Simulation summary

formula & space group & case & theory & remark & result \\
\hline
Ni2Si & Pnma, no. 62 & dissolved Hf, element-rich limits at μi = μi(pure element) or where a vacancy formation energy reaches zero, other compounds neglected & PBEsol on r2SCAN geometries & the same calculation in r2SCAN missed its lab check & Q (V_Ni mechanism, equilibrium, Ni-rich, from the most stable site) 4.44 eV; equilibrium Ea for Ni-vacancy-assisted diffusion from the ground-state site, Si-rich 1.80 eV \\
AlNi & Pm-3m, no. 221 & dissolved Ir, element-rich limits at μi = μi(pure element) or where a vacancy formation energy reaches zero, other compounds neglected & PBEsol on r2SCAN geometries & the same calculation in r2SCAN missed its lab check & Q (V_Ni mechanism, equilibrium, Ni-rich, from the most stable site) 4.42 eV; equilibrium Ea for Ni-vacancy-assisted diffusion from the ground-state site, Al-rich 3.30 eV \\